Computed values

When monoclinic Li2MgSnSe3S (Pc, No. 7) is calculated with PBE0 (remark: doubtful: it includes the strain energy of another functional's geometry), the energy of mixing from Li2MgSnS4 and Li2MgSnSe4 in the Pc structure is -1.585 meV/atom.